- Ga-Zn-O in the amorphous phase (Ga:Zn at. ratio 5:1), Ga atom (bonded to 6 O at 1.87 to 2.19 Å), melt-quench model no. 8, without defects: r²SCAN with semicore states (remark: such values missed their lab check; a learned potential made the glass) quadrupole coupling C_Q of ⁷¹Ga -18.6 MHz
- Si(111), with one H on each top Si atom, ordered monolayer of the alkene C8H3F5 (Si-H* + R-CH=CH2 → Si-CH2CH2R*, R = pentafluorophenyl), 3.91 molecules per nm², 2 per cell: optB88-vdW on rev-vdW-DF2 geometries (remark: not checked against measurements) reaction energy per molecule (from the uncoated surface and the gas, negative if favourable) -2.04 eV
- ordered Hf$_{0.5}$Zr$_{0.5}$O$_{2}$ (space group P$\bar{1}$), Co atom occupying a Hf lattice site ($\mathrm{Co_{Hf}}$), atomically ordered alloy: DD-RSH-CAM distance from the Co atom to its nearest neighbour, O (charge -2) 2.06 Å, displacement of the Co atom from the lattice site (charge -2) 0.09 Å
- monoclinic (P21/c) ZrO2 with Ca on 6.25% of the cation sites and Ta on 12.5% of the cation sites, stress-free, one quasi-random Zr26Ta4Ca2O64 cell: GGA-PBEsol (remark: not checked against measurements) mean optical permittivity 5.31
- Si-H bond cleavage of cluster SiH(GeH$_{3}$)$_{2}$-H (SiGe model) by HF$_{2}$⁻(aq) with NH$_{4}$⁺(aq), 3 more waters included explicitly, 1 mol dm⁻³ etchant with its components already associated, proceeds associatively: PBE0-D3(BJ)/SMD//B3LYP-D4 (remark: this method missed its lab check) Gibbs energy barrier at 25 °C (largest rise from the reactants or any minimum reached first) 81.0 kJ/mol, log10 of the Eyring rate per bond in s⁻¹ (25 °C, 1 mol/L of preassociated etchant) -1.4
- amorphous HfOF$_{2}$ (a-HfOF$_{2}$), reaction Hf(NMe2)3* + F* + Ga(NMe2)3(g) → Hf(NMe2)4* + GaF(NMe2)2(g) at a top Hf atom (originally bonded to 6 F), 1.39 nm² supercell: r²SCAN+rVV10 (remark: not checked against measurements; one site of one small amorphous model) reaction energy of the ligand's uptake 0.86 eV
- surface step Ru(dmbd)(CO)$_{2}$* → Ru(CO)$_{2}$* + dmbd* on Ru(0001), dmbd: 2,3-dimethylbutadiene: harmonic transition-state theory on optB88-vdW//rev-vdW-DF2 (remark: the same calculation in rev-vdW-DF2 missed its lab check on barriers; a ligand is bound by another atom than usual; an earlier saddle may be higher; only an estimate, as no saddle converged) log10 of the backward rate constant in s⁻¹ (300 °C, per site at unit coverages) 4.1
- hydroxylated monoclinic ZrO2(-111), with 4.5 bridging OH per nm², Cl atom (bonded to Zr of the surface; accepting 2 H bonds from O) of reacted SOCl2 (split into OS (on O and Zr), HCl (with H from the slab, on Zr) and Cl (on Zr)), coverage 0.75 per nm²: PBEsol ΔSCF on r²SCAN+rVV10 geometries (remark: not checked against measurements; other products may be lower) core-level Cl 2p3/2 binding-energy shift (relative to Cl bonded to S in gaseous SOCl2) -4.14 eV
- amorphous In-Ga-Zn oxide (In:Ga:Zn = 2:1:2), In atom (neighbours O at 2.03, 2.07, 2.08 and 2.13 Å; nearest metal In at 3.08 Å; 2.61 Å from the defect) at an O vacancy (charge +2; the missing O was bonded to 1 In and 3 Zn; nearest metals Zn at 1.9 Å, Zn at 2.4 Å, Zn at 2.4 Å, In at 2.6 Å and Zn at 3.1 Å): r²SCAN (remark: such values missed their lab check, which had only other elements; a learned potential made the glass) quadrupole coupling C_Q of ¹¹⁵In 398 MHz, field-gradient asymmetry η 0.47
- O vacancy near the amorphous Al$_{2}$O$_{3}$/β-Ga$_{2}$O$_{3}$($\bar{2}$01) interface, site in the amorphous Al$_{2}$O$_{3}$ film, 3.4 Å off interface 1, CN = 3 (Al): HSE (remark: one site in one model) net spin moment (charge state +1) 1 μB, shortest distance across the vacancy, Al-Al (charge state +1) 2.82 Å, largest Hirshfeld spin of one atom, on Al (charge state +1) 0.29 μB
- NiAl (nickel monoaluminide) (space group Pm$\bar{3}$m), under [210] uniaxial tensile stress: GGA-PBEsol (remark: past the first instability in r2SCAN) true tensile stress (at 45% tensile strain) 23.5 GPa
- SiO$_{2}$(101) (α-cristobalite, 4.9 single silanols/nm²), band of the Si-O stretch of OH bonded to Si (the lower in wavenumber of 2 such; one mode per cell) at the reacting site after the step Mg-O-H* + Hf(NMe2)4 → Mg-O-Hf(NMe2)3* + HNMe2 (earlier: MgCp2 binds at O-H and loses Cp as CpH, then H2O replaces the grafted group's Cp with OH, releasing CpH), 1.6 nm² surface cell: GGA-PBEsol (remark: not checked against measurements; the product may have lower forms) infrared intensity (per cell, field normal to the surface) 54 km/mol
- gas-phase dissociation of TeCl(NiPr$_{2}$)⁺ into TeCl + rearranged NiPr$_{2}$⁺: ωB97M-V//ωB97X-D3(BJ) (remark: not checked against measurements; the ion is at best metastable) dissociation energy at 0 K -1.06 eV
- HfO2 (space group Pca21), Sc on Hf's site next to a vacancy of O, charge +2, spin 1/2, on the O site with 3 Hf at a mean 2.10 Å, about C1 symmetry, nucleus: Sc with 6 O at 2.05 to 2.26 Å, part of the defect, 2.26 Å from the atom with the most spin: PBEsol on HSE06 geometries (remark: the electron may be partly the host's own) net spin on the atom (in its Voronoi cell) -0.007 electrons
- gaseous PdF(acac), name: (acetylacetonato)fluoropalladium: ωB97M-V without VV10//ωB97X-D3(BJ) (remark: not checked against measurements) mean static electronic polarizability 15.4 Å³
- AlN(0001) surface with three F atoms per four surface Al atoms, Br atom (bonded to Al of the surface; accepting an H bond from F) of reacted HBr (split into Br (on Al) and H (on F)), adsorbed at a surface density of 1.00 × 10¹⁴ per cm²: PBEsol ΔSCF on r²SCAN+rVV10 geometries (remark: its lab check passed, but had no case like this; the slab has an unscreened polarization field; the slab's own field lowers the top's lines by roughly 0.55 eV against the substrate's; other products may be lower) core-level Br 3d5/2 binding energy (from the vacuum level of the adsorbate-free surface, calibrated to one measured line) 75.86 eV
- OH-terminated β-Ga$_{2}$O$_{3}$(010) with 5.8 terminal OH/nm² plus 5.8 bridging OH/nm², reaction O-H* + Ti(NMe2)4 → O-Ti(NMe2)3* + HNMe2 (first ligand exchange), 1.37 nm² supercell: HSE06-D3(BJ)//r²SCAN+rVV10 (remark: not checked against measurements) adsorption energy before reaction (negative if bound) -1.10 eV, reaction energy (from the separated reactants to the separated products) -1.44 eV, reaction energy (from the separated reactants to the separated products, at the best site found) -1.51 eV, reaction energy (from the separated reactants to the adsorbed products, before desorption) -1.72 eV, desorption energy of the gaseous product 0.27 eV
- gas-phase ion-pair formation e⁻ + Fe(CO)3(py) → Fe(CO)2(py)⁻ + CO⁺ + e⁻, py: pyridine: r²SCAN-D4//ωB97X-D3(BJ) (remark: not checked against measurements; a ground state's spin is unsure) thermochemical threshold energy at 0 K 14.47 eV
- reactant-side complex (gas-phase ligand exchange, SnHCl$_{3}$ + BH$_{3}$ → SnH$_{2}$Cl$_{2}$ + BH$_{2}$Cl), spin multiplicity 1: PW6B95-D3(BJ)//ωB97X-D3(BJ) (remark: not checked against measurements) enthalpy at 298 K relative to the separated reactants -52.6 kJ/mol
- product complex of the gas-phase protolysis Pt(CH3)3Cp + HCOOH → Pt(HCOO)(CH3)3 + CpH, spin multiplicity 1: ωB97X-D3(BJ) H-C distance (bond that the reaction forms) 1.10 Å, H-C Mayer bond order (bond that the reaction forms) 0.92
- freestanding (110)-oriented rutile GeO$_{2}$ (P42/mnm) film 4 cation layers thick, 2 by 1 cell, each surface having taken up 2 HCl for every 36 Å²: r²SCAN+rVV10 (remark: not checked against measurements) spacing between cation layers 1 and 2 (counted from the surface, mean of both faces) 3.121 Å, spacing between cation layers 2 and 3 (counted from the surface, mean of both faces) 3.108 Å
- cubic Y2O3 (space group Ia-3), Si on Y's site next to interstitial H, charge +2, C1 symmetry, local vibrational mode: the 4th highest of 7, mainly a stretch of O-Si: r²SCAN share of the mode's kinetic energy (on an O 1.68 Å from the defect's Si) 0.43, share of the mode's kinetic energy (on the defect's Si) 0.42, share of the mode's kinetic energy (on an O 1.69 Å from the defect's Si) 0.07, angle of the motion from a ⟨110⟩ direction (for the defect's Si) 15 degrees
- gaseous PtMe2(PMe3)⁺, cation of: dimethyl(trimethylphosphine)platinum: ωB97M-V//ωB97X-D3(BJ) ground-state spin multiplicity 2
- TaN (tantalum nitride) (space group P$\bar{6}$m2), WC structure, sheared on the (11$\bar{2}$0) plane in the [0001] direction, all other stresses zero: r²SCAN (remark: not checked against measurements; in r2SCAN an instability sets in before the peak) engineering shear strain at the peak stress 24.5 %
- hexagonal La2O3 (space group P-3m1), F on O's site next to Zr on La's site, in its lowest form at each charge: r²SCAN (remark: not checked against measurements) relaxation volume (charge +1, Fermi level at the valence band top) -2.3 Å³, relaxation volume (charge +1, Fermi level at the conduction band bottom) -2.0 Å³
- initially clean Mo(211) after adsorption of 16.5 N atoms per nm², 0.97 nm² supercell: r²SCAN+rVV10 (remark: a rebuilt layer, which a real surface needn't reach; its electronic state is in doubt; r2SCAN+rVV10's magnetism here may be an artefact) number of broken back bonds in the cell 9
- interstitial O near the a-HfO$_{2}$/a-In$_{3}$GaZn$_{2}$O$_{8}$ interface, located 0.3 Å from interface 2 within a-In$_{3}$GaZn$_{2}$O$_{8}$, at q = 0 bonded to 1 Hf + 1 In + 1 O, at q = -2 bonded to 2 Hf + 1 In: r²SCAN (remark: one site in one model; a metastable level in HSE06; the glass itself may hold the carrier; not converged with the cell's size; its depth differs with its charge; the same calculation in HSE06 missed its lab check) transition level above valence band of amorphous In3GaZn2O8 (-1/-2) 0.64 eV
- amorphous In-Ga oxide (In:Ga = 1:2), O atom (bonded to 1 In and 2 Ga; 2.40 Å from the defect) at interstitial H (charge +1; as a hydroxyl; nearest metals Ga at 2.5 Å, In at 2.6 Å, Ga at 2.6 Å, In at 2.7 Å and In at 2.9 Å): r²SCAN (remark: not checked against measurements; a learned potential made the glass; without the cell's charged background, about 0.2 eV higher per unit of positive charge; with the core hole its sign may differ) initial-state O 1s binding-energy shift (relative to its element's mean in the defect-free film) -0.08 eV, initial-state O 1s binding-energy shift (relative to the same atom without the defect) 0.15 eV
- In-Ga-O in the amorphous phase (In:Ga at. ratio 1:5), O atom (bonded to 1 In and 2 Ga at 1.83 to 2.12 Å), melt-quench model no. 4, without defects: LAK on r²SCAN geometries (remark: such values missed their lab check; a learned potential made the glass) quadrupole coupling C_Q of ¹⁷O 4.85 MHz
- BAs:Cd (F-43m, N_Cd = 5.7×10²⁰ cm⁻³, 1.56% of B sites), neutral dopants in a periodic supercell, undoped r2SCAN lattice parameters, without SOC: TASK on r²SCAN geometries (remark: not checked against measurements; its carriers are neither clearly free nor bound) band velocity relative to the undoped band's (corrected for the array's band folding, valence band, at the level that one hole per dopant would reach) 0.80, spectral weight kept by the unfolded band (valence band, at the level that one hole per dopant would reach) 55 %, share of the band on Cd (valence band, at the level that one hole per dopant would reach) 9.3 %, share of the band on the replaced atom before doping (valence band, at the level that one hole per dopant would reach) 0.7 %
- outward N diffusion at stepped Rh(211), N_sub → N_ads between lowest-energy sites, starting depth ≤ 2.15 Å, weakest-bound of 4 adatoms per cell (5.6 nm⁻²), the rest coadsorbed: BEEF-vdW + harmonic transition-state theory on rescaled rev-vdW-DF2 geometries and vibrations (remark: not checked against measurements) log10 of the rate constant in s⁻¹ (200 °C) 10.5, log10 of the rate constant in s⁻¹ (300 °C) 11.0, log10 of the rate constant in s⁻¹ (400 °C) 11.3
- In-Ga-O in the amorphous phase (In:Ga at. ratio 2:1), O atom (bonded to 1 In and 2 Ga; 2.86 Å from the defect) at an O vacancy (charge 0; the missing O was bonded to 2 In and 1 Ga; nearest metals In at 1.6 Å, Ga at 1.7 Å, In at 2.6 Å, In at 3.3 Å and In at 3.6 Å): r²SCAN (remark: such values missed their lab check; a learned potential made the glass) quadrupole coupling C_Q of ¹⁷O 5.21 MHz, field-gradient asymmetry η 0.52